a mean-field microkinetic model on r2SCAN+rVV10//rev-vdW-DF2 (worse than guessing on published processes) gives thermal ALD of NiSi on Ni/Si-terminated NiSi(010) (axes b < a < c) from NiCp(NO), then SiH4 (doses: 10 Pa for 2 s then 100 Pa for 10 s, with 5 s purges) (remark: this model missed its lab check; growth from the precursor alone may be false; the model has no sink for the precursor's carbon, so any that stays limits growth; no growth of NiSi, with solid Si3N4 favoured; that may be false, as this functional puts deposition too far uphill) a net number of Ni atoms deposited per unit area per cycle at 100 °C of 0.00 atoms/nm², a net number of Si atoms deposited per unit area per cycle at 100 °C of 0.00 atoms/nm², a net number of Ni atoms deposited per unit area per cycle at 200 °C of 0.00 atoms/nm², a net number of Si atoms deposited per unit area per cycle at 200 °C of 0.00 atoms/nm², a net number of Ni atoms deposited per unit area per cycle at 300 °C of 0.00 atoms/nm² and a net number of Si atoms deposited per unit area per cycle at 300 °C of 0.0055 atoms/nm².